{"formula": "oxygen vacancy in an O-rich W(110)/a-HfO2/W(110) stack (6.2 additional O per nm²)", "case": "interface 1, a-HfO2 side, 5.7 Å from the electrode's surface plane, site bonded to 4 Hf, 8.8×10¹³ /cm²", "xc": "r²SCAN", "remark": "one site in one model; includes another atom's leaving its site; the charge is unsure", "charge state at the electrode's Fermi level [e]": 2}
{"formula": "O vacancy in a stack of amorphous HfO2 and amorphous SiO2 between TiN(001) electrodes with 1.7 more O per nm²", "case": "9.0 Å from the electrode's outer plane at interface 2 (with the amorphous SiO2) and 1.8 Å from the boundary between the oxides, in the amorphous SiO2, at a site bonded to 2 Si, 8.6×10¹³ per cm²", "xc": "LAK", "remark": "one site in one model; only metastable here", "charge state at the electrode's Fermi level [e]": 0.00, "number of Bader electrons that the electrode gains from the defect": 0.00}
{"formula": "substitutional Al on the Hf site in the TiN(001)/m-HfO2(010)/TiN(001) MIM stack, O-rich by 3.7 per nm²", "case": "interface #1, 5.9 Å from the electrode's outermost atomic layer, in the monoclinic phase of HfO2, CN = 7 (O), 9.4×10¹³/cm²", "xc": "HSE", "remark": "one site in one model", "charge state at the electrode's Fermi level [e]": -1, "number of Bader electrons that the electrode gains from the defect": -0.44, "length of the Al atom's shortest bond, to O [Å]": 1.9, "Bader charge of the Al atom [e]": 2.59}
{"formula": "Al on Hf's site in a stack of orthorhombic Hf0.5Zr0.5O2 between TiN(111) electrodes with 5.6 more O per nm²", "case": "7.8 Å from the electrode's outer plane at interface 1, in the orthorhombic Hf0.5Zr0.5O2, at a site bonded to 7 O, 6.3×10¹³ per cm²", "xc": "LAK", "remark": "one site in one model; the oxide holds a little charge at the Fermi level", "charge state at the electrode's Fermi level [e]": -1}
{"formula": "N on O's site in a stack of monoclinic ZrO2(010) between TiN(001) electrodes with 5.5 more O per nm²", "case": "10.0 Å from the electrode's outer plane at interface 1, in the monoclinic ZrO2, at a site bonded to 3 Zr, 9.2×10¹³ per cm²", "xc": "LAK", "remark": "one site in one model", "charge state at the electrode's Fermi level [e]": -1, "number of Bader electrons that the electrode gains from the defect": -0.35, "Bader charge of the N atom [e]": -1.64}
{"formula": "interstitial H in a stack of monoclinic HfO2(010) between Mo(110) electrodes with 5.6 more O per nm²", "case": "at a distance of 10.4 Å from the surface atomic plane of the electrode at interface 2, within monoclinic HfO2, areal concentration 9.4×10¹³ cm⁻²", "xc": "r²SCAN", "remark": "one site in one model", "charge state at the electrode's Fermi level [e]": -1, "number of Bader electrons that the electrode gains from the defect": -0.37, "Bader charge of the H atom [e]": -0.53, "length of the H atom's shortest bond, to Hf [Å]": 1.97}
{"formula": "an O vacancy in a stack of amorphous Al2O3 between Mo(110) electrodes with 6.2 more O per nm²", "case": "6.0 Å from the electrode's outer plane at interface 1, in the amorphous Al2O3, at a site bonded to 3 Al, 8.9×10¹³ per cm²", "xc": "LAK", "remark": "one site in one model", "charge state at the electrode's Fermi level [e]": 2}
{"formula": "La on Si's site in a stack of amorphous SiO2 between Mo(110) electrodes with 1.8 more O per nm²", "case": "interface 1, a-SiO2 side, 8.7 Å from the electrode's surface plane, site bonded to 4 O, 8.9×10¹³ /cm²", "xc": "r²SCAN", "remark": "one site in one model", "charge state at the electrode's Fermi level [e]": -1, "number of Bader electrons that the electrode gains from the defect": -0.47, "Bader charge of the La atom [e]": 2.19, "length of the La atom's shortest bond, to O [Å]": 2.18}
{"formula": "F in place of O in the a-Al2O3 stack between W(110) electrodes, with an added 6.2 O/nm²", "case": "interface 1, a-Al2O3 side, 8.6 Å from the electrode's surface plane, site bonded to 3 Al, 8.8×10¹³ /cm²", "xc": "LAK", "remark": "one site in one model", "charge state at the electrode's Fermi level [e]": 1}
{"formula": "an O vacancy in a stack of amorphous Al2O3 between TaN(001) electrodes with 4.8 more O per nm²", "case": "7.8 Å from the electrode's outer plane at interface 1, in the amorphous Al2O3, at a site bonded to 3 Al, 8.0×10¹³ per cm²", "xc": "HSE", "remark": "one site in one model", "charge state at the electrode's Fermi level [e]": 2, "number of Bader electrons that the electrode gains from the defect": 0.87, "shortest distance across the vacancy, Al-Al [Å]": 3.35}
{"formula": "Hf site occupied by Al in a stack of amorphous HfO2 between two Ti3AlC(001) contacts", "case": "interface 2, a-HfO2 side, 9.1 Å from the electrode's surface plane, site bonded to 7 O, 7.2×10¹³ /cm²", "xc": "LAK", "remark": "one site in one model", "charge state at the electrode's Fermi level [e]": -1, "number of Bader electrons that the electrode gains from the defect": -0.15, "Bader charge of the Al atom [e]": 2.60}
{"formula": "an O vacancy in a stack of monoclinic HfO2(001) between TaC(001) electrodes", "case": "6.3 Å from the electrode's outer plane at interface 2, in the monoclinic HfO2, at a site bonded to 3 Hf, 7.5×10¹³ per cm²", "xc": "HSE", "remark": "one site in one model", "charge state at the electrode's Fermi level [e]": 0.00, "number of Bader electrons that the electrode gains from the defect": 0.00, "shortest distance across the vacancy, Hf-Hf [Å]": 3.31}
{"formula": "V_O in TiN(001)/a-Ta2O5/TiN(001) with 5.2 additional O/nm²", "case": "interface 1, a-Ta2O5 side, 10.5 Å from the electrode's surface plane, site bonded to 2 Ta, 8.6×10¹³ /cm²", "xc": "LAK", "remark": "one site in one model", "charge state at the electrode's Fermi level [e]": 2, "number of Bader electrons that the electrode gains from the defect": 0.60}
{"formula": "an O vacancy in a stack of monoclinic HfO2(010) between Pt(111) electrodes", "case": "9.7 Å from the electrode's outer plane at interface 1, in the monoclinic HfO2, at a site bonded to 3 Hf, 9.4×10¹³ per cm²", "xc": "LAK", "remark": "one site in one model; includes a false magnetism of the electrode", "charge state at the electrode's Fermi level [e]": 2, "number of Bader electrons that the electrode gains from the defect": 0.85}
{"formula": "Al on Zr's site in a stack of orthorhombic Hf0.5Zr0.5O2 between W(001) electrodes with 6.0 more O per nm²", "case": "8.1 Å from the electrode's outer plane at interface 1, in the orthorhombic Hf0.5Zr0.5O2, at a site bonded to 7 O, 7.5×10¹³ per cm²", "xc": "r²SCAN", "remark": "one site in one model", "charge state at the electrode's Fermi level [e]": -1, "number of Bader electrons that the electrode gains from the defect": -0.36, "Bader charge of the Al atom [e]": 2.60, "length of the Al atom's shortest bond, to O [Å]": 1.91}
{"formula": "N in place of O in the a-SiO2 stack between Ru(0001) electrodes, with an added 1.1 O/nm²", "case": "interface 1, a-SiO2 side, 9.7 Å from the electrode's surface plane, site bonded to 2 Si, 10.5×10¹³ /cm²", "xc": "HSE", "remark": "one site in one model; includes a false magnetism of the electrode", "charge state at the electrode's Fermi level [e]": -1, "number of Bader electrons that the electrode gains from the defect": -0.62, "length of the N atom's shortest bond, to Si [Å]": 1.7, "Bader charge of the N atom [e]": -2.33}
{"formula": "V_O in TaN(001)/a-HfO2/TaN(001) with 4.8 additional O/nm²", "case": "interface 1, a-HfO2 side, 7.9 Å from the electrode's surface plane, site bonded to 4 Hf, 8.0×10¹³ /cm²", "xc": "HSE", "remark": "one site in one model; only metastable here", "charge state at the electrode's Fermi level [e]": 0.00, "number of Bader electrons that the electrode gains from the defect": 0.00, "shortest distance across the vacancy, Hf-Hf [Å]": 3.18}
{"formula": "N on O's site in a stack of amorphous HfO2 between Ru(0001) electrodes", "case": "interface 1, a-HfO2 side, 9.3 Å from the electrode's surface plane, site bonded to 3 Hf, 10.5×10¹³ /cm²", "xc": "LAK", "remark": "one site in one model", "charge state at the electrode's Fermi level [e]": -1, "number of Bader electrons that the electrode gains from the defect": -0.42, "Bader charge of the N atom [e]": -1.73}
{"formula": "interstitial O atom in a stack of amorphous SiO2 between two W(110) electrodes, with 1.8 excess O atoms per nm²", "case": "8.6 Å off the electrode's outermost plane at interface 2, located in a-SiO2, 8.8×10¹³ per cm²", "xc": "r²SCAN", "remark": "one site in one model", "charge state at the electrode's Fermi level [e]": -1, "number of Bader electrons that the electrode gains from the defect": -0.38, "Bader charge of the O atom [e]": -1.61, "length of the O atom's shortest bond, to Si [Å]": 1.58}
{"formula": "V_O in TaN(001)/a-SiO2/TaN(001) with 4.0 additional O/nm²", "case": "interface 2, a-SiO2 side, 9.9 Å from the electrode's surface plane, site bonded to 2 Si, 8.0×10¹³ /cm²", "xc": "r²SCAN", "remark": "one site in one model", "charge state at the electrode's Fermi level [e]": 0.00, "number of Bader electrons that the electrode gains from the defect": 0.03, "shortest distance across the vacancy, Si-Si [Å]": 2.44}